{"formula": "Ba4Zr3Se10", "sg": "I4/mmm", "xc": "evGW@r²SCAN", "calculated energy band gap [eV]": 0.8}
{"formula": "post-perovskite Fe2O3", "sg": "Cmcm", "case": "-2.4% biaxial strain in the (010) plane", "xc": "rigid-ion Morse (force field)", "E(ε) − E(0) [meV per atom]": 15.89, "half-trace of the in-plane stress tensor (compression negative) [GPa]": -12.29}